Ta54Ti36N10 in the amorphous state, melt-quench model by PBEsol (remark: a learned potential made the glass) => minimum N–N interatomic distance 2.65 Å, shortest N–Ti nearest-neighbor distance 1.97 Å, shortest N–Ta nearest-neighbor distance 2.04 Å, minimum Ti–Ti interatomic distance 2.43 Å, shortest Ti–Ta nearest-neighbor distance 2.46 Å, minimum Ta–Ta interatomic distance 2.55 Å
amorphous Ta54Al36N10, melt-quenched by PBEsol (remark: a learned potential made the glass) => minimum N–N interatomic distance 2.52 Å, shortest N–Al nearest-neighbor distance 1.90 Å, shortest N–Ta nearest-neighbor distance 2.02 Å, minimum Al–Al interatomic distance 2.45 Å, shortest Al–Ta nearest-neighbor distance 2.55 Å, minimum Ta–Ta interatomic distance 2.53 Å
Ta72Ti18N10 in the amorphous state, melt-quench model by PBEsol (remark: a learned potential made the glass) => minimum N–N interatomic distance 2.58 Å, shortest N–Ti nearest-neighbor distance 1.94 Å, shortest N–Ta nearest-neighbor distance 2.02 Å, minimum Ti–Ti interatomic distance 2.53 Å, shortest Ti–Ta nearest-neighbor distance 2.50 Å, minimum Ta–Ta interatomic distance 2.46 Å
Ir45Ta30N25 in the amorphous state, melt-quench model by PBEsol (remark: a learned potential made the glass) => minimum N–N interatomic distance 2.28 Å, shortest N–Ta nearest-neighbor distance 1.90 Å, shortest N–Ir nearest-neighbor distance 1.95 Å, minimum Ta–Ta interatomic distance 2.77 Å, shortest Ta–Ir nearest-neighbor distance 2.42 Å, minimum Ir–Ir interatomic distance 2.47 Å